First-principles data

Compound; Space group; System; Method; Result; expt.
Hg₄SnS₄Te; R3m, no. 160; -; r²SCAN; lowest optical phonon at the zone centre (negative if imaginary) -26.53 cm⁻¹; -
Cs2CdS2; Ibam; +1.6% biaxial strain in the (010) plane, other dimensions held; GGA-PBEsol; calculated band gap 2.22 eV; -
Cu2InGaS4; I-4; -; HSE; calculated smallest direct gap 1.712 eV; -
NiTe₂; Pa3̄, no. 205; -; r²SCAN; energy of formation -0.17 eV per atom; NiTe2 (P-3m1): formation enthalpy -21 kcal/mol, or -0.304 eV/atom (298 K)
antiperovskite Sr3NSb; Pm-3m; -; AM05; volume 27.4 Å³ per atom; -
NaInSTe; Cc, no. 9; on the lattice of NaGaSTe; r²SCAN; "lowest optical phonon at the zone centre (negative if imaginary) 30.74 cm⁻¹; mean electronic relative permittivity 5.412; long-wavelength refractive index (mean over directions) 2.326"; -
GaB₃N₄; Pm, no. 6; -; r²SCAN; energy of formation -0.83 eV per atom; -
rhombohedral Ni₃C; -; -1.2% biaxial strain in the (0001) plane; r²SCAN; lowest optical phonon at the zone centre (negative if imaginary) 135.7 cm⁻¹; -
Li₇O₂Cl₃; I4/mmm, no. 139; at 3 GPa; r²SCAN; volume 11.8 Å³ per atom; -
dolomite-type BaB₂SnO₆; -; -; PBEsol+D3(BJ); calculated smallest direct gap 4.099 eV; -
Hf₂TaNi; P4/mmm, no. 123; -; r²SCAN; calculated band gap 0.00 eV; -
Sc₂Mn₃RuSi₄; C222, no. 21; -; MACE-MPA-0 (machine-learned potential); volume 15.1 Å³ per atom; -
SrAg2Te2; I4/mmm; -; GGA-PBEsol; mean electron mass 0.20 electron masses; -
BaFeRhP₂; I4̄m2, no. 119; -; HSE; bulk modulus 99 GPa; -
CuGePS; R3m, no. 160; -; DFT-LDA; energy of formation -0.29 eV per atom; -
V₄GaSn; P4/mmm, no. 123; on the lattice of V4GaGe; r²SCAN; density of states within about 0.2 eV of the Fermi level 0.612 states/eV per atom; -